Computed values

Q: What does HSE06-D3(BJ)//r2SCAN+rVV10 with a ωB97M-V cluster correction give for the reaction SnCl2(g) + H* → SnHCl2* (insertion in a surface bond) at a surface Ge atom next to Ge on H-covered Si(001)-2×1 (2.36 nm² cell) (remark: not checked against measurements)?
A: The activation energy Ea measured from the adsorbed state is 1.54 eV, the E(TS) − E(separated reactants) is 0.84 eV, the reverse barrier is 1.56 eV and the effective activation barrier E_eff (maximum height of any state above any preceding state) is 1.54 eV.

Q: What does r²SCAN give for an O vacancy holding one H (charge 0; as H on metal; the missing O was bonded to 1 Ga and 3 Zn; nearest metals Zn at 1.8 Å, Ga at 1.8 Å, Zn at 2.9 Å, Zn at 3.4 Å and Zn at 3.4 Å) in amorphous multicomponent oxide with In, Ga and Zn cations in a mole ratio of 1:1:2 (remark: not checked against measurements; a learned potential made the glass; this form is never the stable one in HSE06)?
A: The square root of the second central moment of the full EPR spectrum due to In, Ga and H hyperfine interactions is 37.3 mT, the standard deviation of the full EPR spectrum due to In, Ga and H hyperfine splittings excluding the largest-contributing nucleus is 7.1 mT and the spin participation ratio (as a fraction of a cell of about 160 atoms) is 0.047.

Q: What does harmonic transition-state theory on optB88-vdW//rev-vdW-DF2 give for the reaction Rh(Me-amd)(CO)2* + O* → Rh(CH3NC(CH3)NCH2)(CO)2* + OH* on Rh(111) (Me-amd: N,N'-dimethylacetamidinate) (remark: the same calculation in rev-vdW-DF2 missed its lab check on barriers; a bond is so stretched that an adsorbate may be little more than its pieces; a ligand is bound by another atom than usual)?
A: The log10 of the reverse rate constant in s⁻¹ at 300 °C, per site at unit coverages is 3.4.

Task: estimate the HSE06-D3(BJ)//r2SCAN+rVV10 result for the etch step (*O)SiF3 + HF(g) + HF(g) → *OH + HF(g) + SiF4(g) (HF breaking the last Si-O back bond, with a second HF as the proton's relay; once the site has reacted with 1 HF) on amorphous SiO₂ with an OH coverage of 4.1 nm⁻² (at a site where one Si atom starts bonded to F at 1.56, F at 1.57, F at 1.57, O at 1.59 Å, 1.45 nm² cell) (remark: r2SCAN+rVV10 missed its lab check on barriers; one patch of a glass that a learned potential made; one site of one small amorphous model; the surface is metastable, as it has a lower form).
Answer: Ea from the adsorbed state 1.50 eV, energy of the TS referenced to the separated reactants 0.27 eV and reverse activation barrier relative to the adsorbed products 1.21 eV

Task: estimate the rev-vdW-DF2//r2SCAN+rVV10 result for the reaction [C2H5O]* + Mo(PhEt)2 → [C2H5O]Mo(PhEt)* + PhEt (Mo(PhEt)2 = bis(ethylbenzene)molybdenum) at a full inhibitor layer of ethanol (bound by EtOH + OH* → C2H5O* + H2O; 5.4 per nm²) on amorphous Al2O3 with 7.2 OH per nm² (1.11 nm² cell) (remark: not checked against measurements; one patch of a glass that a learned potential made; the separated products may be too high; the slab has a lower form).
Answer: reaction energy from the separated reactants to the separated products 2.36 eV

Q: What does r2SCAN ΔSCF on r2SCAN+rVV10 geometries give for a Cl atom (bonded to B, and to 2 Ru of the surface) of intact adsorbed BCl3 on (2×2)-O/Ru(0001) (0.25 ML, hcp hollow) (coverage 0.99 per nm²) (remark: not checked against measurements; at best metastable, as a reacted form is lower)?
A: The chemical shift of the chlorine 2p3/2 binding energy relative to chlorine bonded to boron in BCl₃ vapour, corrected by adding the work function of the adsorbate-free surface is -2.62 eV, the initial-state part of BE(Cl 2p3/2) + Φ(adsorbate-free surface) − BE(2p3/2 of B-bonded Cl in BCl₃ gas) is 0.81 eV and the screening term in ΔEB(Cl 2p3/2) relative to B-bound Cl in BCl₃(g), with the adsorbate-free work function φ added to the Fermi-referenced EB is -3.43 eV.

Task: estimate the RPBE//r2SCAN+rVV10 result for a neutral Al atom on Ga's site in clean GaN(0001)-2×2 with Ga adatoms, strained by +3.0% in its plane (1.11 nm² cell) (remark: r2SCAN+rVV10 missed its lab check).
Answer: segregation energy from the fifth atomic layer to an adatom's place (negative if favourable) 2.14 eV, segregation energy from the fifth atomic layer to the top atomic layer (a site that bears an adatom) (negative if favourable) 0.58 eV, segregation energy from the fifth atomic layer to the top atomic layer (a threefold site) (negative if favourable) 0.36 eV and third-atomic-layer segregation energy referenced to the fifth atomic layer (negative if exothermic) -0.10 eV

Task: estimate the HSE06 (partly with r2SCAN force constants) + T-matrix and Boltzmann transport result for B_P in InP (charge -2, no free-carrier scattering, 1e20 defects/cm³) (remark: the same calculation in r2SCAN missed its lab check on dopants that give free carriers).
Answer: average mass-only phonon-defect scattering rate at 0.5 THz 0.0014 ns⁻¹, average mass-only phonon-defect scattering rate at 1 THz 0.026 ns⁻¹, average mass-only phonon-defect scattering rate at 1.5 THz 0.19 ns⁻¹, average mass-only phonon-defect scattering rate at 2 THz 1.0 ns⁻¹ and average mass-only phonon-defect scattering rate at 3 THz 1.0 ns⁻¹

Q: What does scalar-relativistic LDA give for an isolated pair of neutral Ca and Ga atoms (lowest electronic state found, relative to the separate atoms) (remark: not checked against measurements)?
A: The E_int at R = 0.2 Å is 11390.4 eV, the E_int at R = 0.25 Å is 6941.5 eV, the E_int at R = 0.3 Å is 4476.5 eV, the E_int at R = 0.35 Å is 3047.8 eV, the E_int at R = 0.4 Å is 2174.7 eV and the E_int at R = 0.45 Å is 1590.0 eV.

Q: What does r2SCAN+rVV10 give for vacancy-compensated Ga-doped Pca2₁ ZrO₂, Ga on 12.5% of cation sites and vacancies on 3.12% of O sites ((111) film at +2% biaxial strain, one quasi-random Zr28Ga4O62 cell) (remark: the polar phase is strongly distorted)?
A: The density ρ is 5.783 g/cc and the effective polar vibrational mode frequency is 262 cm⁻¹.

Task: estimate the DD-RSH-CAM result for Mg_Li in LiNbO3-type LiO₃Ta (remark: this method missed its lab check).
Answer: (+1/0) defect level above the top of the valence band 6.17 eV and (+1/0) defect level below the bottom of the conduction band 0.45 eV

Q: What does HSE06 give for tetragonal Li₂Sr₃ in P4₂/mnm (r2SCAN structure) (remark: the structure isn't fully relaxed)?
A: The resistivity–mean free path product for transport along a, constant-λ approximation is 32.7 ×10⁻¹⁶ Ω m², the ρ₀λ product along c (constant mean free path approximation) is 29.7 ×10⁻¹⁶ Ω m² and the ratio λ/⟨σ⟩ of mean free path to direction-averaged conductivity (constant λ) is 31.6 ×10⁻¹⁶ Ω m².